Computed values

With HSE06 ΔSCF on r²SCAN+rVV10 geometries, we obtain for a surface Zr atom (bonded to 6 O, and to O of the adsorbate; 1.6 Å below the adsorbate-free surface's top heavy atom; one of 2 alike) beside intact adsorbed HCOOH on (-111)-oriented monoclinic ZrO2 after surface hydroxylation (4.5 × 10¹⁴ OH/cm² in bridging sites) (adsorbate coverage of 0.75 per nm²) (remark: its lab check passed, but had no case like this; at best metastable, as a reacted form is lower; a bond of the surface opens; less sure for a transition metal in a compound) an EB(Zr 3d5/2) − EB(substrate Zr 3d5/2) of 0.23 eV.